First-principles data

Mg6GaSb (Pmm2), neutral Sb vacancy, 32-atom cell, from the pure elements by GGA-PBEsol -> defect formation energy 1.3 eV
PdAu (R-3m, #166), neutral interstitial O atom, +0.8% biaxial strain in the (0001) plane (cubic {111}), 32-atom supercell, Au-rich conditions by SevenNet-l3i5 (machine-learned potential) -> defect formation energy 0.5 eV
orthorhombic BaCl2 (Pnma, #62), neutral vacancy on the Ba sublattice, 24-atom supercell, Ba-rich conditions by DFT-LDA (remark: doubtful: it includes the strain energy of another functional's geometry) -> defect formation energy 10.3 eV
TaNb3S4Se4 (P3m1, #156), neutral S self-interstitial, pure-element reservoirs, 36-atom supercell by rev-vdW-DF2 (remark: doubtful: it includes the strain energy of another functional's geometry) -> defect formation energy 1.5 eV